DFT results

rev-vdW-DF2 gives *C2H5 + *O → *CH3CH + *OH on Rh(211) (remark: this method missed its lab check) an activation barrier from the separately adsorbed reactants of 1.15 eV.